initially clean amorphous InGaZnO₄ after adsorption of 1.7 HBr/nm², removal of one surface atom as ZnBr2(g), lateral cell area of 1.16 nm² / r2SCAN+rVV10 (remark: not checked against measurements; a rebuilt layer, which a real surface needn't reach; an upper bound; one patch of a glass that a learned potential made) / energy of removal at the most favourable site found, using surface ligands where any are needed 3.58 eV
a free-standing (110) film of 8 cation layers cut from monoclinic (P21/c) ZrO2, with 3 × (O added as a peroxide) on each face per 39 Å² cell / r2SCAN+rVV10 (remark: not checked against measurements) / specific surface energy (mean of both faces, relative to the crystal and free O2 at 0 K) 2.2 J/m2 / energy measured from the monoclinic (P21/c) bulk and a reservoir of free O₂ at 0 K 672.6 meV per cation / ΔE per O added as peroxide (from bare film + O₂, ΔE < 0 favourable) 0.421 eV / absolute difference in E_vac between the top and bottom surfaces 0.00 eV / ionisation energy change ΔIE from the bare film (bulk band-edge reference, two-face average) 1.81 eV
Mg-doped m-HfO₂ (P21/c), 3.12 cat% Mg, with 1.56% compensating O vacancies, polar-phase (111) in-plane lattice, ε∥ = -3%, this phase in its lowest-energy epitaxial orientation, single quasirandom Hf₃₁MgO₆₃ supercell / r2SCAN+rVV10 (remark: the monoclinic phase is strongly distorted) / density 10.119 g/cm3 / effective frequency of the polar lattice vibrations 315 1/cm
amorphous sp²-bonded BN, one H2 molecule, at one cell's lowest site, centred 2.99 Å from the nearest atom of the undisturbed glass, closest contact H to B 2.95 Å, at rest / r2SCAN+rVV10 (remark: the glass is a bond-switching model; for the intact gas, which may also react with the glass) / net Bader charge on the molecule 0.00 e / molecular bond length d 0.749 Å / largest shift in position of a host atom 0.01 Å / glass strain energy 0.00 eV